DFT results

| Formula | Space group | System | Functional | Work function [eV] |
|---|---|---|---|---|
| BaZn2Sb2 | - | (100)-oriented film, ca. 13 Å thick, in the ordered crystal's own setting | r²SCAN | 3.70 |
| TiAs | P213 | (001) surface, 12.5 Å film | r²SCAN | 4.34 |
| SrCoSi(100) surface | P4/nmm, tetragonal | t_film = 9.7 Å | LDA | 3.33 |
| V5RhPt4(110) surface | P4/mmm, tetragonal | t_film = 7.6 Å | HSE | 4.76 |